First-principles data

* zincblende GaP (F-43m), vacant phosphorus site neighboring hydrogen in an interstitial position, q = +1, S = 1/2, approximate Cs symmetry: DD-PBE0 on HSE06 geometries (remark: this charge is never the stable one) total net spin on gallium atoms 0.61 electrons, total net spin on hydrogen atoms 0.11 electrons, total net spin on phosphorus atoms 0.28 electrons